A (110)-oriented surface of double perovskite MoZnBa2O6 (film thickness 8.7 Å) was studied in WC, where its ionization potential equals 5.30 eV.

Within GGA-PBE, a (10-10)-oriented surface of wurtzite gallium(III) arsenide (film thickness 13.8 Å) is found to have an ionization potential of 4.84 eV. In experiments on GaAs (F-43m), the ionisation energy is 5.5 eV (photoemission threshold).